First-principles data

According to r²SCAN ΔSCF on HSE06 geometries, a Hf atom (bonded to 7 O at 2.06 to 2.46 Å; 2.0 Å from the defect's centre; 1.4 Å into the orthorhombic Hf0.5Zr0.5O2 from the interface) at an O vacancy (charge +2; 0.3 Å into the orthorhombic Hf0.5Zr0.5O2 from the interface) in a stack of orthorhombic Hf0.5Zr0.5O2(100) on amorphous SiO2 (remark: atoms' shifts narrowly missed their lab check; one small model of the interface; the alloy is an ordered stand-in; includes a wider rearrangement of the stack; atoms move off their sites; the defect has rebonded away from its first site; the frozen core made Hf's shifts 21% too large in test molecules) has a ΔBE (Hf 4f, same atom, with defect minus without) of 0.66 eV.
According to PBEsol ΔSCF on HSE06 geometries, a Hf atom (bonded to 8 O at 2.03 to 2.78 Å; 3.4 Å into the amorphous HfO2 from the interface) in a stack of HfO2 on indium-terminated (001) InP (remark: atoms' shifts narrowly missed their lab check; one small model of the interface; the frozen core made Hf's shifts 21% too large in test molecules) has a ΔBE(Hf 4f) vs. the amorphous HfO2 interior mean of -0.05 eV, a Hf 4f binding energy shift without final-state screening, measured from the average line inside the amorphous HfO2 of 0.00 eV and a Hf 4f binding-energy shift due to final-state effects (reference: average line inside the amorphous HfO2 film) of -0.05 eV.
At the PBEsol ΔSCF on r²SCAN geometries level, Ta on Hf's site in HfZrO4 [Pc] (polar orthorhombic phase, Hf and Zr in alternate (001) planes, charge +1, atom: Hf with 7 O at 2.03 to 2.24 Å, 3.8 Å from the defect) (remark: such values missed their lab check, which had only other elements; the frozen core may make Hf's shifts 10 to 20% too large) shows a ΔBE(Hf 4f) vs. defect-free bulk of 0.19 eV.
At the HSE06 ΔSCF level, a Hf atom (bonded to 7 O at 2.06 to 2.23 Å; 5.6 Å into the amorphous HfO2 from the interface) in a stack of HfO2 film on the Ge(001) substrate (remark: atoms' shifts narrowly missed their lab check; one small model of the interface; the frozen core made Hf's shifts 21% too large in test molecules) shows a ΔBE(Hf 4f) vs. the amorphous HfO2 interior mean of 0.03 eV.
At the r²SCAN ΔSCF level, a Cu_Hf center in monoclinic HfO2 (charge -3, atom: Hf with 7 O at 1.95 to 2.32 Å, 3.4 Å from the defect) (remark: such values missed their lab check, which had only other elements; the frozen core may make Hf's shifts 10 to 20% too large) shows a ΔBE(Hf 4f) vs. defect-free bulk of -1.03 eV, a Hf 4f initial-state CLS vs. defect-free bulk of -0.90 eV and a final-state term of the Hf 4f CLS (referenced to the defect-free bulk) of -0.13 eV.
At the PBEsol ΔSCF on r²SCAN geometries level, Hf_In-V_Ga in InGaZnO4 [P2/m] (Ga and Zn ordered in rows, charge -2, on the In site with 6 O at 2.15 to 2.21 Å, atom: Hf with 7 O at 1.97 to 2.41 Å, part of the defect) (remark: such values missed their lab check, which had only other elements; the frozen core may make Hf's shifts 10 to 20% too large) shows a Hf 4f core-level binding energy shift relative to substitutional Hf on the Ga site in charge state +1 of -0.78 eV.
According to LAK ΔSCF on r²SCAN geometries, a Hf atom (bonded to 6 O at 1.98 to 2.38 Å; 3.5 Å from the defect's centre; 3.0 Å into the monoclinic HfO2(010) from the electrode's outer plane) at Cl on O's site (2.1 Å into the monoclinic HfO2(010) from the electrode's outer plane) in a stack of W(110)/monoclinic HfO2(010)/W(110) with an excess of 5.6 O atoms nm⁻² (remark: atoms' shifts narrowly missed their lab check; one small model of the interface; includes a wider rearrangement of the stack; atoms move off their sites; without the defect, a final state screened by an electron from the metal, up to 1 eV under the poorly screened one; a final state screened by an electron from the metal, up to 1 eV under the poorly screened one; the frozen core made Hf's shifts 21% too large in test molecules) has a ΔBE (Hf 4f, same atom, with defect minus without) of -0.13 eV.
At the r²SCAN ΔSCF on HSE06 geometries level, a Hf atom (bonded to 5 O at 1.94 to 2.15 Å; 2.2 Å from the defect's centre; 0.8 Å into the amorphous HfO2 from the interface) at an O vacancy (charge +1; spin moment 1 μB; 2.7 Å into the amorphous HfO2 from the interface) in a stack of non-crystalline HfO2 layer over a non-crystalline SiO2 underlayer (remark: atoms' shifts narrowly missed their lab check; one small model of the interface; the mean of any spin-split line; includes a wider rearrangement of the stack; includes a move of the unpaired electrons, which photoemission may not show; the frozen core made Hf's shifts 21% too large in test molecules) shows a ΔBE (Hf 4f, same atom, with defect minus without) of -0.26 eV.
According to HSE06 ΔSCF, a Hf atom (bonded to 6 O at 2.03 to 2.20 Å; 1.7 Å into the amorphous HfO2 from the interface) in a stack of HfO2 on indium-terminated (001) InAs (remark: atoms' shifts narrowly missed their lab check; one small model of the interface; the frozen core made Hf's shifts 21% too large in test molecules) has a ΔBE(Hf 4f) vs. the amorphous HfO2 interior mean of -0.16 eV.
According to r²SCAN ΔSCF on HSE06 geometries, a Hf atom (bonded to 5 O at 2.02 to 2.17 Å and 1 H at 2.24 Å; bonded to the added H; 0.3 Å into the amorphous HfO2 from the interface) at an O vacancy with added 2 H (charge +2; 0.1 Å into the amorphous InGaZn4O7 from the interface) in a stack of non-crystalline HfO2 layer over a non-crystalline InGaZn4O7 underlayer (remark: atoms' shifts narrowly missed their lab check; one small model of the interface; includes a wider rearrangement of the stack; the frozen core made Hf's shifts 21% too large in test molecules) has a Hf 4f binding energy shift relative to the average inside the defect-free amorphous HfO2 of 0.36 eV.
According to HSE06 ΔSCF, a Hf atom (bonded to 6 O at 1.97 to 2.49 Å; 3.8 Å from the defect's centre; 0.5 Å into the amorphous HfO2 from the interface) at an O vacancy (charge 0; 4.1 Å into the amorphous HfO2 from the interface) in a stack of non-crystalline HfO2 layer over a non-crystalline Al2O3 underlayer (remark: atoms' shifts narrowly missed their lab check; one small model of the interface; the frozen core made Hf's shifts 21% too large in test molecules) has a Hf 4f binding energy shift relative to the average inside the defect-free amorphous HfO2 of -0.39 eV.
At the r²SCAN ΔSCF level, a Hf atom (bonded to 6 O at 1.98 to 2.21 Å; 2.1 Å from the defect's centre; 5.4 Å into the amorphous HfO2 from the electrode's outer plane) at an O vacancy (4.2 Å into the amorphous HfO2 from the electrode's outer plane) in a stack of amorphous HfO2 film with TiN(001) top and bottom electrodes and 5.2 × 10¹⁴ cm⁻² of extra oxygen (remark: atoms' shifts narrowly missed their lab check; one small model of the interface; the stack has a lower, rebuilt form; includes a wider rearrangement of the stack; the shift's zero is unsure by a few tenths of an eV; the frozen core made Hf's shifts 21% too large in test molecules) shows a Hf 4f core-level shift (CLS) referenced to the average binding energy 3 to 5.5 Å from the metal in amorphous HfO2 with the defect absent of -0.14 eV.
At the r²SCAN ΔSCF level, a Hf atom (bonded to 5 O at 2.06 to 2.25 Å and 2 Pt at 2.72 to 3.27 Å; 2.5 Å into the monoclinic HfO2(010) from the electrode's outer plane) in a stack of monoclinic HfO2(010) between Pt(111) electrodes (remark: atoms' shifts narrowly missed their lab check; one small model of the interface; the shift's zero is unsure by a few tenths of an eV; the frozen core made Hf's shifts 21% too large in test molecules) shows a Hf 4f peak shift towards higher binding energy from the average position in monoclinic HfO2(010) at 3 to 5.5 Å from the metal surface of -0.19 eV.
At the PBEsol ΔSCF on HSE06 geometries level, a Hf atom (bonded to 6 O at 2.04 to 2.33 Å; 1.9 Å from the defect's centre; 0.4 Å into the amorphous HfO2 from the interface) at an O vacancy with added 2 H (charge +4; 0.3 Å into the amorphous In2O3 from the interface) in a stack of non-crystalline HfO2 layer over a non-crystalline In2O3 underlayer (remark: atoms' shifts narrowly missed their lab check; one small model of the interface; includes a wider rearrangement of the stack; atoms move off their sites; the passivant doesn't stay bonded at the defect; the frozen core made Hf's shifts 21% too large in test molecules) shows a ΔBE (Hf 4f, same atom, with defect minus without) of 0.43 eV, an initial-state term of ΔE_B(Hf 4f) relative to the same atom in the defect-free model of 0.41 eV and a final-state contribution to the Hf 4f core-level shift relative to the same atom without the defect of 0.02 eV.
At the LAK ΔSCF on r²SCAN geometries level, a Hf atom (bonded to 5 O at 2.09 to 2.15 Å and 2 Ru at 2.86 to 3.27 Å; 2.0 Å from the defect's centre; 2.6 Å into the amorphous HfO2 from the electrode's outer plane) at an O vacancy (2.2 Å into the amorphous HfO2 from the electrode's outer plane) in a stack of amorphous HfO2 between Ru(0001) electrodes (remark: atoms' shifts narrowly missed their lab check; one small model of the interface; the stack has a lower, rebuilt form; includes a wider rearrangement of the stack; a final state screened by an electron from the metal, up to 1 eV under the poorly screened one; the shift's zero is unsure by a few tenths of an eV; the frozen core made Hf's shifts 21% too large in test molecules) shows a Hf 4f core-level shift (CLS) referenced to the average binding energy 3 to 5.5 Å from the metal in amorphous HfO2 with the defect absent of -0.45 eV.
According to PBEsol ΔSCF on r²SCAN geometries, B_Si-Hf_Si in alpha-quartz SiO2 [P3_221] (charge -1, atom: Hf with 4 O at 1.89 to 1.95 Å, part of the defect) (remark: such values missed their lab check, which had only other elements; the frozen core may make Hf's shifts 10 to 20% too large) has a Hf 4f core-level binding energy shift relative to substitutional Hf on the Si site in charge state 0 of -1.15 eV.
According to PBEsol ΔSCF on HSE06 geometries, a Hf atom (bonded to 7 O at 1.98 to 2.59 Å; 4.8 Å into the amorphous HfO2 from the interface at the Ga face (0001) of GaN) in a stack of HfO2 on (0001) GaN (remark: atoms' shifts narrowly missed their lab check; one small model of the interface; the frozen core made Hf's shifts 21% too large in test molecules) has a ΔBE(Hf 4f) vs. the amorphous HfO2 interior mean of 0.19 eV, a Hf 4f binding energy shift without final-state screening, measured from the average line inside the amorphous HfO2 of 0.22 eV and a Hf 4f binding-energy shift due to final-state effects (reference: average line inside the amorphous HfO2 film) of -0.03 eV.
At the PBEsol ΔSCF on r²SCAN geometries level, a Hf atom (bonded to 7 O at 2.09 to 2.27 Å; 2.3 Å from the defect's centre; 2.8 Å into the orthorhombic Hf0.5Zr0.5O2 from the electrode's outer plane that the polarization points away from) at an O vacancy (3.9 Å into the orthorhombic Hf0.5Zr0.5O2 from the electrode's outer plane that the polarization points away from) in a stack of W(001)/orthorhombic Hf0.5Zr0.5O2/W(001) stack with 6.0 extra O atoms per nm² (remark: atoms' shifts narrowly missed their lab check; one small model of the interface; the stack has a lower, rebuilt form; includes a wider rearrangement of the stack; a final state screened by an electron from the metal, up to 1 eV under the poorly screened one; the shift's zero is unsure by a few tenths of an eV; the frozen core made Hf's shifts 21% too large in test molecules) shows a core-level Hf 4f binding-energy shift (relative to the mean line 3 to 5.5 Å from the metal in the orthorhombic Hf0.5Zr0.5O2 without the defect) of -0.11 eV, an initial-state part of the Hf 4f shift (relative to the mean line 3 to 5.5 Å from the metal in the orthorhombic Hf0.5Zr0.5O2 without the defect) of 0.16 eV and a final-state (screening) part of the Hf 4f shift (relative to the mean line 3 to 5.5 Å from the metal in the orthorhombic Hf0.5Zr0.5O2 without the defect) of -0.27 eV.
According to LAK ΔSCF on r²SCAN geometries, a Hf atom (bonded to 5 O at 2.07 to 2.56 Å and 1 N at 2.14 Å; bonded to the added N; 2.7 Å into the orthorhombic Hf0.5Zr0.5O2 from the electrode's outer plane that the polarization points away from) at N on O's site (1.4 Å outside the electrode's outer plane that the polarization points away from) in a stack of TiN(111)/orthorhombic Hf0.5Zr0.5O2/TiN(111) stack (remark: atoms' shifts narrowly missed their lab check; one small model of the interface; the stack's own moments are left out; without the defect, a final state screened by an electron from the metal, up to 1 eV under the poorly screened one; a final state screened by an electron from the metal, up to 1 eV under the poorly screened one; the frozen core made Hf's shifts 21% too large in test molecules) has a ΔBE (Hf 4f, same atom, with defect minus without) of -0.18 eV.
According to HSE06 ΔSCF on r²SCAN geometries, Hf_Si-V_N in β-Si3N4 (charge +1, on the N site with 3 Si at 1.73 Å, atom: Hf with 4 N at 1.98 to 2.67 Å, part of the defect) (remark: such values missed their lab check, which had only other elements; the frozen core may make Hf's shifts 10 to 20% too large) has a Hf 4f core-level binding energy shift relative to substitutional Hf on the Si site in charge state 0 of 1.13 eV.
According to r²SCAN ΔSCF on HSE06 geometries, a Hf atom (bonded to 6 O at 1.98 to 2.51 Å; 2.5 Å from the defect's centre; 2.5 Å into the amorphous HfO2 from the interface) at interstitial H (charge +1; 0.2 Å into the amorphous HfO2 from the interface) in a stack of non-crystalline HfO2 layer over a non-crystalline In3GaZn2O8 underlayer (remark: atoms' shifts narrowly missed their lab check; one small model of the interface; the frozen core made Hf's shifts 21% too large in test molecules) has a ΔBE (Hf 4f, same atom, with defect minus without) of 0.43 eV.